Computed values

When Y-substituted wurtzite Al₀.₇₅Sc₀.₂₅N (8.33% cation-site substitution) ((0001) film, -2% biaxial strain, one Al₃₂Sc₁₂Y₄N₄₈ SQS, single-domain) is calculated with LDA (remark: not checked against measurements), the stiffness matrix element C11 is 302 GPa, the stiffness matrix element C12 is 170 GPa, the stiffness matrix element C13 is 137 GPa, the stiffness matrix element C33 is 248 GPa and the stiffness matrix element C44 is 78 GPa.